We ran r2SCAN on C incorporated on the N sublattice (next to 1 Hf, 4 Ti and 1 Zr) in ordered Hf<sub>0.2</sub>Zr<sub>0.2</sub>Ti<sub>0.6</sub>N (I4mm) (10% C) and found that its unit cell dimension a is 3.106 angstrom, its unit cell dimension c is 22.04 angstrom, its doped-site bond distance d<sub>avg</sub>, averaged over the 6 nearest neighbours is 2.208 angstrom and its ΔV/V (per-atom volumes) is 0.622 %. When As incorporated on the Sb sublattice (13-fold site) in Fe<sub>3</sub>Ti<sub>2</sub>Sb<sub>2</sub> (R3m) (1 in 8) is calculated with r2SCAN, the unit cell dimension a is 4.161 angstrom, the unit cell dimension c is 20.32 angstrom, the doped-site bond distance d<sub>avg</sub>, averaged over the 13 nearest neighbours is 2.691 angstrom and the ΔV/V (per-atom volumes) is -1.575 %.